First-principles data

| Crystal | System | Functional | Remark | Shortest distance from the molecule's P to the surface's Al [Å] | q_Bader of the adsorbed molecule [e] |
|---|---|---|---|---|---|
| a-Al2O3 (7.2 OH/nm²) | PH3 adsorbed, surface cell area 1.11 nm² | r2SCAN+rVV10 | includes a surface proton's move; one patch of a glass that a learned potential made; the slab has a lower form | 2.64 | 0.04 |